Simulation summary

| crystal | symmetry | functional | result |
|---|---|---|---|
| OsBe3 | I4/mmm | DFT-r2SCAN | 5d orbital population per Os atom (occupied states) 7.0; occupied Os 5d band centre relative to the VBM -3.46 eV |
| YSc5Ga6 | Immm, orthorhombic | DFT-r2SCAN | real relative permittivity (n² − k²) at 633 nm -0.58; ε″(633 nm) 27 |
| Au9Ga2Bi | P6/mmm, hexagonal | DFT-r2SCAN | mean net atomic charge of Au from Bader analysis -0.22 e; mean net atomic charge of Ga from Bader analysis 0.72 e; mean net atomic charge of Bi from Bader analysis 0.54 e |
| LaAl2 | Imma, orthorhombic | DFT-r2SCAN | 5d orbital population per La atom (occupied states) 2.3; mean energy of the filled lanthanum 5d states measured from the Fermi level -1.96 eV; 4f orbital population per La atom (occupied states) 0.1; mean energy of the filled lanthanum 4f states measured from the Fermi level -1.53 eV; 3p orbital population per Al atom (occupied states) 2.1; mean energy of the filled aluminum 3p states measured from the Fermi level -2.49 eV |
| SrZnAsI | R-3m | r2SCAN+rVV10 | n-type DOS effective mass 0.42 mₑ; conduction-band effective DOS at 300 K 6.7e+18 cm⁻³; energy separation to the next conduction band 1.00 eV; effective hole mass 0.81 mₑ; m_h* (DOS) 1.8 mₑ; effective density of states in the valence band at 300 K 6.3e+19 cm⁻³ |
| CaRh2Sb2 | C2/m | DFT-r2SCAN | absorption cross section per unit volume of a small sphere in water from 400 to 700 nm 18 μm²/μm³; absorption cross section per unit volume of a small sphere in water from 700 to 1350 nm 7.4 μm²/μm³ |
| TaFe4Cu | F-43m, cubic | DFT-r2SCAN | heat of formation 0.09 eV per atom |
| CaAg2PuCl8 | P2/m, monoclinic | DFT-HSE06 | calculated energy band gap 1.16 eV |